| crystal | method | result |
|---|---|---|
| ZnF2 (101) [P42/mnm]/La4Ti3O12 (0001) [R-3] | r2SCAN+rVV10 with HSE06 band edges | hole barrier from ZnF2 into La4Ti3O12 -2.18 eV; electron barrier from La4Ti3O12 into ZnF2 -0.527 eV |
| InN (10-10) [P63mc]/LaSb5O12 (10-11) [R-3m] | r2SCAN+rVV10 with HSE06 band edges | hole barrier from InN into LaSb5O12 0.614 eV; electron barrier from LaSb5O12 into InN -3.41 eV |